First-principles data

| crystal | space group | case | method | remark | mean Fermi speed [10⁵ m/s] |
|---|---|---|---|---|---|
| rhombohedral Ba-Ir-Ni-Cu compound BaIrNiCu | #160 | (0001) in-plane biaxial strain of -0.8% | DFT-r2SCAN | doubtful | 3.180 |
| tetragonal Y-Zr-Al compound YZr2Al | #123 | - | MS2 | doubtful | 2.307 |
| L12 Pt3Ag | Pm-3m | - | SG4 | doubtful | 4.050 |
| orthorhombic Ag-In compound Ag2In | #71 | - | DFT-HSE06 | doubtful | 12.34 |
| tetragonal Zr-Ta-Ru compound ZrTaRu2 | #123 | - | SCAN+rVV10 | doubtful | 3.747 |
| NiAs-type titanium(II) selenide | - | (11-20) in-plane biaxial strain of -2% | r²SCAN+rVV10 | doubtful | 2.454 |
| tetragonal Cu-Rh-Pt compound CuRh2Pt | #139 | - | DFT-HSE06 | - | 3.600 |
| orthorhombic zinc silicide Zn3Si | #65 | lattice parameters set to Cu3Si values | DFT-PBEsol | doubtful | 13.41 |
| rhombohedral Ag-Cu-Al compound AgCuAl2 | #160 | - | DFT-HSE06 | doubtful | 8.449 |
| orthorhombic Zr-Au-In compound ZrAu2In | #47 | - | r²SCAN+SOC | doubtful | 6.251 |
| tetragonal Zr-Au-Sn compound ZrAuSn2 | #123 | lattice parameters set to ZrAuGe2 values | TM | doubtful | 5.204 |
| tetragonal Ag-Ni-Ga compound AgNi2Ga | #123 | - | DFT (LDA) | doubtful | 3.644 |
| tetragonal La-Ti-Zn compound LaTi2Zn | #123 | lattice parameters set to LaSc2Zn values | DFT-HSE06 | - | 2.126 |
| hexagonal iridium carbide IrC | #194 | lattice parameters set to IrB values | rSCAN | doubtful | 3.357 |
| orthorhombic Au-Ag compound AuAg | #59 | - | r²SCAN+D3(BJ) | doubtful | 11.04 |
| tetragonal Ca-Cu-In compound Ca2CuIn | #123 | - | r²SCAN-L | doubtful | 4.742 |